Computed values

According to r2SCAN+rVV10 with HSE06 band edges, monolayer MoS$_2$ stacked on monolayer InSe has an electron barrier from InSe into MoS$_2$ of -0.114 eV. At the r2SCAN+rVV10 level, P4/mmm TiAlN2(001) [rock salt (100)] on R3m GeTe(11-20) (remark: this method failed a lab check: work of separation) shows a work of separation W$_{sep}$ of 1.34 J/m². According to r2SCAN with HSE06 band edges, Sr3Fe on amorphous ZrO2 (remark: a learned potential made the glass; doubtful) has a p-SBH of 4.33 eV. At the r2SCAN+rVV10 level, tetragonal CuInSe$_2$(101) with a tetragonal CdZnTe$_2$(100) [zincblende (110)] overlayer shows a work of separation W$_{sep}$ of 0.564 J/m², a minimum interfacial distance of 2.65 Å and a dipole potential step across the interface of -0.258 eV. At the r2SCAN+rVV10 level, Cu$_5$La$_4$Sb$_8$ in P4mm, No. 99 shows a first-step mass gain due to Mg uptake of 1.3 %. At the r2SCAN+rVV10 level, 1L-InSe on a Cr(100) electrode (remark: the sheet didn't stay whole) shows an unrelaxed interfacial cleavage energy of 4.98 J/m², a contact work function of 4.16 eV and a VL shift on addition of the two-dimensional layer of 1.19 eV. According to r2SCAN+rVV10 with HSE06 band edges, hexagonal V$_2$AlC(0001) on a tetragonal AgInSe$_2$(101) substrate (remark: this method failed a lab check: a barrier's change between two metals on one substrate) has an n-SBH of 0.198 eV and a p-SBH of 0.685 eV. At the r2SCAN+rVV10 level, Pm-3m RuAl(100) on Cmcm Sr2Ta2O7(010) shows a minimum interfacial distance of 1.84 Å and a dipole potential step across the interface of 0.0289 eV. At the r2SCAN+rVV10 level, rhombohedral CaCN$_2$(01-12) with a cubic LaS(100) overlayer shows a minimum interfacial distance of 2.80 Å and a dipole potential step across the interface of 0.274 eV. At the r2SCAN+rVV10 level, F-43m AlAs(110) on Immm LiC(101) shows a work of separation W$_{sep}$ of 0.797 J/m², a minimum interfacial distance of 1.98 Å and a dipole potential step across the interface of 1.44 eV. According to r2SCAN, B$_3$InO$_6$ in C2, No. 5 has a shear modulus of elasticity of 22 GPa and a Young modulus of 61 GPa. According to r2SCAN+rVV10, the (102) surface of chalcopyrite BeSnAs2 in I-42d has a surface energy γ of 1.0 J/m².